{"formula": "a shorted capacitor of wurtzite Ga0.67Sc0.33N (0001) between W(110) electrodes", "case": "8 cation planes thick, ordered alloy with zigzag chains of the rarer cation, bcc W strained to fit the film, single domain", "xc": "PBEsol with a finer k-mesh on r2SCAN+rVV10 geometries", "remark": "the same calculation in HSE06 missed its lab check; an interface reacted", "electron Schottky barrier height with polarization pointing away from the interface [eV]": 0.92, "Schottky barrier for electrons ΦBn (P toward the contact) [eV]": 1.52, "hole Schottky barrier height with polarization pointing away from the interface [eV]": 2.12, "hole SBH at the interface on the head side of the polarization vector [eV]": 1.51}
{"formula": "a shorted capacitor of tetragonal (P4mm) BaTiO3 (001) on SrO-ended SrRuO3(001) and under Pd(001)", "case": "17 cation planes thick, ending in TiO2, cubic perovskite SrRuO3 and fcc Pd strained to fit the film, abrupt single-domain model, polarized away from the top interface, reached by spontaneous reversal from the opposite polarity", "xc": "spin-polarized r2SCAN+rVV10 on geometries relaxed without spin", "remark": "the same calculation in HSE06 missed its lab check; sensitive to spin; a band edge is near the Fermi level in r2SCAN+rVV10, so carriers may spill into the film", "electron Schottky barrier height with polarization pointing away from the interface [eV]": 0.52, "Schottky barrier for electrons ΦBn (P toward the contact) [eV]": 0.12, "hole Schottky barrier height with polarization pointing away from the interface [eV]": 1.70, "hole SBH at the interface on the head side of the polarization vector [eV]": 2.10}
{"formula": "wurtzite-type Al0.86Sc0.14N(0001) capacitor with V-terminated VN(111) electrodes at zero bias", "case": "8-cation-plane alloy slab with ordered zigzag chains of the minor cation, VN in the NaCl structure epitaxially strained to the slab, atomically abrupt contacts, no domain walls", "xc": "PBEsol with a finer k-mesh on r2SCAN+rVV10 geometries", "remark": "the same calculation in HSE06 missed its lab check", "electron Schottky barrier height with polarization pointing away from the interface [eV]": 0.94, "Schottky barrier for electrons ΦBn (P toward the contact) [eV]": 1.78, "hole Schottky barrier height with polarization pointing away from the interface [eV]": 2.49, "hole SBH at the interface on the head side of the polarization vector [eV]": 1.65}
{"formula": "RuAl/Hf0.5Zr0.5O2/RuAl capacitor (polar Pca2_1 (001) film, (110) electrodes, short-circuited)", "case": "8 cation planes thick, ordered alloy, CsCl-type RuAl strained to fit the film, abrupt single-domain model, polarization counted from cubic fluorite, with 1/2 O removed for each outermost cation at its top interface, polarized toward the top interface", "xc": "LDA on r2SCAN+rVV10 geometries", "remark": "the same calculation in HSE06 missed its lab check", "electron Schottky barrier height with polarization pointing away from the interface [eV]": 1.36, "Schottky barrier for electrons ΦBn (P toward the contact) [eV]": 1.33, "hole Schottky barrier height with polarization pointing away from the interface [eV]": 2.64, "hole SBH at the interface on the head side of the polarization vector [eV]": 2.67}
{"formula": "ferroelectric Pca2_1 HfO2(111) film sandwiched between Ru(0001) electrodes under short-circuit conditions", "case": "6 cation planes thick, hcp Ru strained to fit the film, abrupt single-domain model, polarization counted from cubic fluorite, with 1/2 N added for each outermost cation at its top interface, polarized away from the top interface", "xc": "LDA on r2SCAN+rVV10 geometries", "remark": "the same calculation in HSE06 missed its lab check", "electron Schottky barrier height with polarization pointing away from the interface [eV]": 2.08, "Schottky barrier for electrons ΦBn (P toward the contact) [eV]": 1.92, "hole Schottky barrier height with polarization pointing away from the interface [eV]": 2.19, "hole SBH at the interface on the head side of the polarization vector [eV]": 2.35}
{"formula": "wurtzite-type AlN(0001) capacitor with Ti-terminated TiN(111) electrodes at zero bias", "case": "8 cation planes thick, rock-salt TiN strained to fit the film, abrupt single-domain model, with 1/3 N removed for each outermost cation at its top interface, polarized away from the top interface", "xc": "RPBE on r2SCAN+rVV10 geometries", "remark": "the same calculation in HSE06 missed its lab check", "electron Schottky barrier height with polarization pointing away from the interface [eV]": 0.95, "Schottky barrier for electrons ΦBn (P toward the contact) [eV]": 2.16, "hole Schottky barrier height with polarization pointing away from the interface [eV]": 3.42, "hole SBH at the interface on the head side of the polarization vector [eV]": 2.21}
{"formula": "w-Al0.86Sc0.14N(0001) capacitor (Al(111) electrodes, shorted, V = 0)", "case": "film: 8 cation layers, single domain, alloy ordering: zigzag minority-cation chains, electrodes: FCC Al strained to film, interfaces: abrupt", "xc": "r2SCAN+rVV10", "remark": "the same calculation in HSE06 missed its lab check; an electrode reconstructed", "electron Schottky barrier height with polarization pointing away from the interface [eV]": 1.31, "Schottky barrier for electrons ΦBn (P toward the contact) [eV]": 1.57, "hole Schottky barrier height with polarization pointing away from the interface [eV]": 2.62, "hole SBH at the interface on the head side of the polarization vector [eV]": 2.37}
{"formula": "a shorted capacitor of monoclinic (P21/c) Hf0.5Zr0.5O2 (001) between O-ended IrO2(100) electrodes", "case": "8 cation planes thick, ordered alloy, clamped to the polar phase's lattice, twofold axis a along the polar phase's long axis, rutile IrO2 strained to fit the film, abrupt single-domain model", "xc": "PBEsol on r2SCAN+rVV10 geometries", "remark": "the same calculation in HSE06 missed its lab check", "two-interface average electron barrier Φe [eV]": 2.03, "mean Schottky barrier for holes at the two interfaces [eV]": 1.76}